crystal, system, theory, remark, result
"P–Lu pair (neutral atoms, isolated)", "spin treatment: unrestricted, state: lowest found", scalar-relativistic r²SCAN, -, expectation value of S² (0.6 Å apart) 2.01; expectation value of S² (0.7 Å apart) 2.01; expectation value of S² (0.8 Å apart) 2.01; expectation value of S² (0.9 Å apart) 2.01; expectation value of S² (1 Å apart) 2.01; expectation value of S² (1.1 Å apart) 2.01
the reaction cyclo[C(CH3)CH2CHCHCHCH]* → PhMe* + H* on Mo(110), -, RPBE//rev-vdW-DF2, not checked against measurements, reaction energy (each species adsorbed separately) -0.98 eV